ScGe3(151) slab (Cmcm, no. 63) by r2SCAN+rVV10 → surface formation energy 1.3 J/m^2
Ag2MgGeTe4(121) slab (I-4, no. 82) by r2SCAN+rVV10 → surface formation energy 0.5 J/m^2
PrGd7Ga8O24(120) slab (Cm, no. 8) by r²SCAN → surface formation energy 1.4 J/m^2
Zr2Se3(010) slab (C2/m, no. 12) by r²SCAN → surface formation energy 0.6 J/m^2